DFT results

compound & symmetry & theory & remark & compression modulus [GPa] \\
\hline
Ga$_{6}$NP$_{2}$As$_{3}$ & Cm, #8 & PET-MAD-S 1.6 (machine-learned potential) & - & 79 \\
In$_{4}$YGaAl$_{6}$N$_{12}$ & P1, #1 & DFT (PBEsol) & - & 164 \\
TiMoN$_{2}$ & P$\bar{3}$m1, #164 & MACE-MPA-0 (machine-learned potential) & - & 360 \\
Li2ScBiS4 & C2/m & DFT (PBEsol) & - & 51 \\
Cu5NiO8 & R-3m & CHGNet 0.3.0 (machine-learned potential) & - & 143 \\
ordered Al$_{0.25}$Ga$_{0.75}$P$_{0.125}$As$_{0.875}$ & Cm, #8 & GFN1-xTB (tight binding) & - & 56 \\
MnFe2 & P-3m1 & MEAM (force field) & - & 147 \\
ordered Sc$_{0.2}$In$_{0.2}$Ga$_{0.2}$Al$_{0.4}$N & Cm, #8 & PET-OMat-S (machine-learned potential) & - & 154 \\
ordered ZnSnSb$_{0.25}$P$_{1.75}$ & P1, #1 & MACE-MPA-0+D3(BJ) (machine-learned potential) & - & 74 \\
Al$_{5}$InSbAs$_{4}$P & Cm, #8 & SevenNet-0 (machine-learned potential) & - & 63 \\
HfNiGeSi & Pmn2$_{1}$, #31 & MACE-MPA-0 (machine-learned potential) & - & 97 \\
TiSnS$_{2}$Se$_{2}$ & P2/m, #10 & DFT-LDA & - & 45 \\
CoAu$_{3}$ & Pm$\bar{3}$m, #221 & EAM (force field) & not the ground state & 180 \\
ordered PbSe$_{0.5}$S$_{0.5}$ & P4/mmm, #123 & PET-OMAD-S (machine-learned potential) & - & 50 \\
Hf$_{6}$W$_{6}$BiSb$_{3}$ & R3, #146 & PET-OMAD-S (machine-learned potential) & - & 172 \\
NaLiSrGeS4 & I-4 & PET-OMAD-S (machine-learned potential) & - & 39 \\
ordered AlAs$_{0.5}$Sb$_{0.5}$ & R3m, #160 & DFT (PBE) & - & 57 \\
In2AsP & P-4m2 & PBE+D3(BJ) & - & 59 \\
Ga4Ta3NbO16 & I-42m & MACE-MPA-0 (machine-learned potential) & - & 172 \\
PtPdGeSi & Pmc2$_{1}$, #26 & DFT (PBE) & - & 142 \\
VNbO$_{4}$ & Imm2, #44 & PET-OMat-S (machine-learned potential) & - & 103 \\
ordered HfTi$_{2}$Ta$_{0.5}$Nb$_{0.5}$O$_{8}$ & Imm2, #44 & MACE-MPA-0 (machine-learned potential) & - & 181 \\
YSc$_{5}$N$_{6}$ & Cmmm, #65 & PET-MAD-S 1.6 (machine-learned potential) & - & 184 \\
BaSrZrRuO$_{6}$ & Pmmm, #47 & MACE-MPA-0 (machine-learned potential) & - & 158 \\